Computed values

formula & space group & theory & result \\
\hline
Ga2Na2GeS6 & Fdd2 & r2SCAN & C44 2.5 GPa; C55 17.3 GPa; C66 11.7 GPa \\
Gd3La13O24 & C2 & r2SCAN and HSE06 & C46 0.5 GPa \\
SnLaF7 & P2_1 & r2SCAN & C44 19.4 GPa; C55 20.0 GPa; C66 63.3 GPa; C15 9.4 GPa; C25 11.3 GPa; C35 -5.3 GPa \\
MgCu2SiSe3S & Cm & r2SCAN & C11 116 GPa; C12 41.7 GPa; C13 58.3 GPa; C22 116 GPa; C23 56.0 GPa; C33 87.2 GPa \\
InNbTe2O8 & Pca2_1 & r2SCAN & C44 19.0 GPa; C55 36.3 GPa; C66 49.0 GPa \\
germanium selenide (GeSe) & R3m & r2SCAN & C11 96.1 GPa; C12 28.0 GPa; C13 23.0 GPa; C33 23.4 GPa; C44 28.1 GPa; C14 -18.5 GPa \\
CaZrAs2O8 & I-4m2 & r2SCAN & C11 259 GPa; C12 47.2 GPa; C13 98.3 GPa; C33 366 GPa; C44 69.5 GPa; C66 24.9 GPa \\
Fe2CaSi4O12 & C2 & r2SCAN+U and HSE06 & C46 2.6 GPa \\
SrMgH4 & Cmc21 & r2SCAN & C44 23.8 GPa; C55 49.8 GPa; C66 32.3 GPa \\
CaAsP & C2 & r2SCAN & C11 128 GPa; C12 32.5 GPa; C13 25.4 GPa; C22 86.3 GPa; C23 18.6 GPa; C33 68.0 GPa \\
ScMgCu3Se4 & P-43m & r2SCAN & C11 92.9 GPa; C12 48.5 GPa; C44 24.5 GPa \\
ZnFeTi(PO4)3 & R3c & r2SCAN+U and HSE06 & C11 256 GPa; C12 120 GPa; C13 92.4 GPa; C33 212 GPa; C44 43.3 GPa; C14 -2.9 GPa \\